First-principles data

iridium oxide IrO₂ [P4₂/mnm, no. 136], solute Mn atoms, element-rich limits at μi = μi(pure element) or where a vacancy formation energy reaches zero, other compounds neglected; PBEsol on r²SCAN geometries (remark: the same calculation in r2SCAN missed its lab check; this route is in doubt); Q (V_Ir mechanism, equilibrium, Ir-rich, from the most stable site): 7.21 eV; equilibrium Ea for Ir-vacancy-assisted diffusion from the ground-state site, O-rich: 4.55 eV